DFT results

Crystal & System & Theory & Remark & Result \\
\hline
dissociation of adsorbed (CH3)3CNH2 into adsorbed CH3C(CH2)(CH3)NH2 and H on Mo(110) & - & harmonic transition-state theory on rev-vdW-DF2 & this method missed its lab check on barriers & log10 of the forward rate constant in s⁻¹ (200 °C) 6.9; log10 of the forward rate constant in s⁻¹ (300 °C) 7.8; log10 of the forward rate constant in s⁻¹ (400 °C) 8.5; log10 of the backward rate constant in s⁻¹ (300 °C, per site at unit coverages) 2.7; log10 of the reaction probability per collision from the gas (300 °C) 0.0 \\
dissociation of adsorbed HCO into adsorbed CH and O on Ru(10-11) & - & harmonic transition-state theory on optB88-vdW//rev-vdW-DF2 & the same calculation in rev-vdW-DF2 missed its lab check on barriers & log10 of the forward rate constant in s⁻¹ (200 °C) 7.4; log10 of the forward rate constant in s⁻¹ (300 °C) 8.4; log10 of the forward rate constant in s⁻¹ (400 °C) 9.1; log10 of the backward rate constant in s⁻¹ (300 °C, per site at unit coverages) -3.0 \\
reaction Rh(MeCp)(chd)* + O* → Rh(cyclo[C(CH2)CHCHCHCH])(chd)* + OH* on Rh(111) & chd: 1,3-cyclohexadiene & harmonic transition-state theory on rev-vdW-DF2 & this method missed its lab check on barriers & log10 of the forward rate constant in s⁻¹ (200 °C, per site at unit coverages) 2.3; log10 of the forward rate constant in s⁻¹ (300 °C, per site at unit coverages) 4.1; log10 of the forward rate constant in s⁻¹ (400 °C, per site at unit coverages) 5.4; log10 of the backward rate constant in s⁻¹ (300 °C, per site at unit coverages) -11.8 \\
the reaction IrO* → Ir* + O* on Ir(111) precovered with 7.8 O per nm² & 1.03 nm² cell & harmonic transition-state theory on r²SCAN+rVV10//rev-vdW-DF2 & the same calculation in rev-vdW-DF2 missed its lab check on clean surfaces' barriers; may be too fast, as any rise to the separated fragments isn't counted & log10 of the forward rate constant in s⁻¹ (200 °C) -13.7; log10 of the forward rate constant in s⁻¹ (300 °C) -9.2; log10 of the forward rate constant in s⁻¹ (400 °C) -6.0 \\
*SiHCl → *SiCl + *H on t-MoSi2(112) (tetragonal phase, Si-terminated) & - & harmonic transition-state theory on RPBE//rev-vdW-DF2 & the barrier may be too low, as DFT didn't follow the whole path & log10 of the forward rate constant in s⁻¹ (200 °C) 6.5; log10 of the forward rate constant in s⁻¹ (300 °C) 7.6; log10 of the forward rate constant in s⁻¹ (400 °C) 8.4 \\
SiH2* → SiH* + H* on C49 TiSi2(021) (Si-terminated, a < c < b setting) & - & harmonic transition-state theory on r²SCAN+rVV10//rev-vdW-DF2 & the same calculation in rev-vdW-DF2 missed its lab check on barriers & log10 of the forward rate constant in s⁻¹ (200 °C) 10.4; log10 of the forward rate constant in s⁻¹ (300 °C) 10.9; log10 of the forward rate constant in s⁻¹ (400 °C) 11.3; log10 of the backward rate constant in s⁻¹ (300 °C, per site at unit coverages) 6.1 \\
AlH2F* ⟶ AlH2* + F* at the Al-terminated (110) facet of γ-phase TiAl & - & harmonic transition-state theory on optB88-vdW//rev-vdW-DF2 & the same calculation in rev-vdW-DF2 missed its lab check on barriers; a bond is so stretched that an adsorbate may be little more than its pieces & log10 of the forward rate constant in s⁻¹ (200 °C) 7.3; log10 of the forward rate constant in s⁻¹ (300 °C) 8.3; log10 of the forward rate constant in s⁻¹ (400 °C) 9.0 \\
decomposition step of surface-bound cyclic C(CH2CH3)CH2CH2CH2CH2 to cyclic C(CH2CH3)CH2CH2CH2CH plus adsorbed H on Ni/Si-terminated NiSi(111) & - & harmonic transition-state theory on r²SCAN+rVV10//rev-vdW-DF2 & the same calculation in rev-vdW-DF2 missed its lab check on barriers & log10 of the forward rate constant in s⁻¹ (200 °C) 0.4; log10 of the forward rate constant in s⁻¹ (300 °C) 2.6; log10 of the forward rate constant in s⁻¹ (400 °C) 4.1; log10 of the backward rate constant in s⁻¹ (300 °C, per site at unit coverages) -1.8 \\